First-principles data

The (100) surface plane of Pd3Co3Fe [Imm2] (5.3-Å-thick slab) was studied in HSE06 (remark: doubtful: it includes the strain energy of another functional's geometry), where its E_surf equals 1.7 J/m². YCaO2Cl [C2/m] was studied in LDA, where its calculated minimum direct band gap equals 3.889 eV.